Simulation summary

We ran HSE06 ΔSCF on r2SCAN+rVV10 geometries on a Cl atom (in C2H5Cl3Mo; bonded to Mo; one of 2 alike) of the adsorbed product of the step O-MoCl4* + BEt3 → O-MoEtCl3* + BEt2Cl (earlier: MoCl5 binds at O-H and loses Cl as HCl) on SiO<sub>2</sub>(101) (α-cristobalite, single SiOH: 4.9 nm⁻²) (surface concentration Γ = 0.61 nm⁻²) (remark: not checked against measurements; the product may have lower forms) and found that its Cl 2p3/2 core-level shift (CLS) from the line of Cl bound to H in gas-phase HCl is -2.55 eV.
We ran r2SCAN ΔSCF on r2SCAN+rVV10 geometries on a Cl atom (in Cl3OW; bonded to W) of reacted WOCl4 (split into Cl3OW (on Ru) and Cl (on Ru)) on bare Ru(0001) (coverage 0.99 per nm²) (remark: not checked against measurements; other products may be lower) and found that its Cl 2p3/2 binding energy shift relative to Cl bonded to W in gas-phase WOCl<sub>4</sub> (work function of the adsorbate-free surface added) is -2.50 eV, its initial-state contribution to the chlorine 2p3/2 chemical shift from chlorine bonded to tungsten in WOCl<sub>4</sub> vapour, corrected by adding the adsorbate-free substrate's work function is -0.50 eV and its electronic relaxation part of the work-function-corrected chlorine 2p3/2 XPS shift vs. Cl attached to W in WOCl<sub>4</sub> vapour (Φ of the adsorbate-free surface added) is -2.00 eV.
We ran HSE06 ΔSCF on r2SCAN+rVV10 geometries on a Cl atom (bonded to Si; accepting an H bond from O) of intact adsorbed SiHCl3 on amorphous Al2O3 with 7.2 OH per nm² (coverage 0.90 per nm²) (remark: not checked against measurements; one small patch, and a learned potential made the glass; the surface is metastable, as it has a lower form; at best metastable, as a reacted form is lower; a bond of the surface opens) and found that its Cl 2p3/2 core-level shift (CLS) from the line of Cl bound to Si in gas-phase SiHCl<sub>3</sub> is -2.98 eV.